Compound & Symmetry & Case & Theory & Remark & Smallest-magnitude principal value of the ¹⁷O hyperfine tensor [MHz] & ¹⁷O A-tensor eigenvalue of intermediate magnitude [MHz] & ¹⁷O principal hyperfine coupling constant (largest in magnitude) [MHz] & Core-polarization contribution to the ¹⁷O isotropic hyperfine coupling constant [MHz] \\
\hline
zincite (zinc(II) oxide) & - & substitutional Os on the Zn site, charge +3, spin 1/2, about Cs symmetry, nucleus: O with 1 Os at 1.85 Å and 3 Zn at 2.12 to 2.19 Å, 1.85 Å from the atom with the most spin, mean of 2 alike & DFT-HSE06 & - & 3.67 & 4.45 & -14.0 & 1.60 \\
HfZrO4 & Pc & Al on Zr's site next to La on Hf's site, polar orthorhombic phase, Hf and Zr in alternate (001) planes, charge -1, spin 1/2, about C1 symmetry, nucleus: O with 1 O at 2.11 Å, 1 Zr at 2.12 Å and 2 Hf at 2.13 to 2.17 Å, 2.11 Å from the atom with the most spin & DFT-HSE06 & this charge is never the stable one & 2.24 & 3.05 & -226 & 65.2 \\
monoclinic zirconium oxide & - & Al–vacancy defect pair (Al_Zr–v_O), charge +2, spin 1/2, on the O site with 3 Zr at a mean 2.09 Å, about C1 symmetry, nucleus: O with 1 Al at 1.85 Å and 2 Zr at 2.09 to 2.20 Å, 2.38 Å from the atom with the most spin & DFT-HSE06 & - & -14.5 & -15.0 & -73.4 & 16.2 \\
monoclinic hafnium dioxide & - & substitutional Tc on the Hf site, charge +2, spin 1/2, about C1 symmetry, nucleus: O with 1 Tc at 2.00 Å and 3 Hf at 2.22 to 2.38 Å, 2.0 Å from the atom with the most spin & DFT-HSE06 & - & 4.81 & 10.2 & -21.3 & 4.26 \\